Calculated properties

## (101) surface of α-cristobalite SiO2 with 4.9 Q³ silanols/nm², band of the O-H stretch of OH bonded to Si (one mode per cell) at the reacting site before the step Si-O-H* + HfCl4 → Si-O-HfCl3* + HCl (earlier: SiCl4 binds at O-H and loses Cl as HCl, then H2O replaces the grafted group's Cl with OH, releasing HCl (three times)), slab model with a cell area of 1.6 nm²
rev-vdW-DF2 results
mean internuclear distance r of the bonds taking part in the stretch: 0.969 Å